DFT results

Crystal	Space group	Method	Longest S–X distance (X = first-shell neighbor) [Å]
Ag2 Cu2 O1 S1	Cmm2, No. 35	PBE	2.358